{"formula": "Ta3Nb3Pt2", "sg": "Pmm2", "xc": "r2SCAN+SOC", "density of states within about 0.2 eV of the Fermi energy [states/eV per atom]": 1.083}
{"formula": "Ta-Pd-Au compound Ta4Pd3Au", "sg": "#6", "xc": "r²SCAN", "density of states within about 0.2 eV of the Fermi energy [states/eV per atom]": 0.656}
{"formula": "La2SbO2", "sg": "#139", "xc": "BEEF-vdW", "density of states within about 0.2 eV of the Fermi energy [states/eV per atom]": 0.185}
{"formula": "Ta-Ag compound TaAg3", "sg": "#221", "xc": "WC", "density of states within about 0.2 eV of the Fermi energy [states/eV per atom]": 1.830, "average v_F [10⁵ m/s]": 2.190}
{"formula": "Pd-Au-Al compound PdAu2Al4", "sg": "#166", "xc": "vdW-DF-C09", "density of states within about 0.2 eV of the Fermi energy [states/eV per atom]": 0.345}
{"formula": "barium silver fluoride (BaAgF6)", "sg": "#166", "xc": "PBEsol", "density of states within about 0.2 eV of the Fermi energy [states/eV per atom]": 0.640}
{"formula": "Ga2Mg5Bi", "sg": "I4/mmm", "case": "-0.8% biaxial strain in the (001) plane", "xc": "PBEsol", "density of states within about 0.2 eV of the Fermi energy [states/eV per atom]": 0.417, "E(ε) − E(0) [meV per atom]": 0.591, "half-trace of the in-plane stress tensor (compression negative) [GPa]": -0.622}
{"formula": "Nb-Cr compound Nb3Cr2", "sg": "#123", "case": "fixed W3Cr2 cell", "xc": "SCAN", "density of states within about 0.2 eV of the Fermi energy [states/eV per atom]": 0.798}
{"formula": "CoCu", "sg": "Pm-3m", "case": "at 10 GPa", "xc": "r²SCAN", "density of states within about 0.2 eV of the Fermi energy [states/eV per atom]": 0.801, "average v_F [10⁵ m/s]": 3.938, "spin polarization near the Fermi level [%]": -63.31, "highest spin magnetic moment among all atomic sites [μ_B]": 1.736, "ΔH relative to P-3m1 [meV per atom]": 267.6}
{"formula": "PbSiCSn", "sg": "#25", "xc": "MN15-L", "density of states within about 0.2 eV of the Fermi energy [states/eV per atom]": 0.272}
{"formula": "Ag-In compound AgIn", "sg": "#221", "xc": "TPSS", "density of states within about 0.2 eV of the Fermi energy [states/eV per atom]": 0.393, "average v_F [10⁵ m/s]": 11.90}
{"formula": "Ta-W-Mo compound Ta5W4Mo", "sg": "#123", "case": "uniaxial [110] strain of +1.5%", "xc": "r2SCAN+SOC", "density of states within about 0.2 eV of the Fermi energy [states/eV per atom]": 0.691}
{"formula": "MgNi4Zn3", "sg": "P4/mmm", "case": "on the lattice of MgPd4Zn3", "xc": "r2SCAN+SOC", "density of states within about 0.2 eV of the Fermi energy [states/eV per atom]": 0.365}
{"formula": "Ca-Au-Ga compound CaAuGa6", "sg": "#123", "case": "biaxially strained by +3% in the (001) plane", "xc": "r²SCAN", "remark": "doubtful: the k-mesh, or the interpolation on it, may be too coarse", "density of states within about 0.2 eV of the Fermi energy [states/eV per atom]": 0.300}
{"formula": "cubic CuLaO3", "xc": "PBEsol", "density of states within about 0.2 eV of the Fermi energy [states/eV per atom]": 0.225, "polycrystalline shear modulus in the Voigt-Reuss-Hill approximation [GPa]": 91.82, "modulus of elasticity (Hill average) [GPa]": 237.8, "elastic stiffness constant C11 [GPa]": 341.6, "elastic stiffness constant C12 [GPa]": 119.0, "elastic stiffness constant C44 [GPa]": 80.71}
{"formula": "Mn-Ni-Bi compound Mn6NiBi2", "sg": "#189", "case": "biaxially strained by -1% in the (10-10) plane", "xc": "HSE03", "density of states within about 0.2 eV of the Fermi energy [states/eV per atom]": 0.197, "highest spin magnetic moment among all atomic sites [μ_B]": 4.478, "E(ε) − E(0) [meV per atom]": 0.858, "half-trace of the in-plane stress tensor (compression negative) [GPa]": -0.701}
{"formula": "strontium calcium nitride (SrCaN4)", "sg": "#5", "xc": "HSE06", "density of states within about 0.2 eV of the Fermi energy [states/eV per atom]": 0.389}
{"formula": "hafnium zirconium vanadium sulfide (HfZrVS6)", "sg": "#146", "xc": "rVV10", "density of states within about 0.2 eV of the Fermi energy [states/eV per atom]": 0.547, "spin polarization near the Fermi level [%]": 97.15, "highest spin magnetic moment among all atomic sites [μ_B]": 1.051}
{"formula": "Sc2Sn", "sg": "P4/nmm", "xc": "OFR2", "density of states within about 0.2 eV of the Fermi energy [states/eV per atom]": 0.696}
{"formula": "Nb-Ni-Ag compound Nb6NiAg", "sg": "#200", "xc": "LDA", "density of states within about 0.2 eV of the Fermi energy [states/eV per atom]": 1.286}
{"formula": "Mo-Cu compound Mo5Cu2", "sg": "#12", "xc": "HISS", "density of states within about 0.2 eV of the Fermi energy [states/eV per atom]": 0.407}
{"formula": "Nd-Co-Cd compound NdCo2Cd", "sg": "#51", "xc": "PBEsol+SOC", "remark": "4f moments left out", "density of states within about 0.2 eV of the Fermi energy [states/eV per atom]": 1.112, "highest spin magnetic moment among all atomic sites [μ_B]": 1.400, "maximum absolute local orbital moment [μ_B]": 0.109}
{"formula": "PtPdLa2Ge2N2", "sg": "#115", "case": "uniaxial [110] strain of -0.8%", "xc": "r²SCAN", "density of states within about 0.2 eV of the Fermi energy [states/eV per atom]": 0.392, "E(ε) − E(0) [meV per atom]": 0.391, "uniaxial normal stress (compression negative) [GPa]": -0.939}
{"formula": "hafnium vanadium germanide (Hf2VGe2)", "sg": "#127", "xc": "LDA", "density of states within about 0.2 eV of the Fermi energy [states/eV per atom]": 0.533}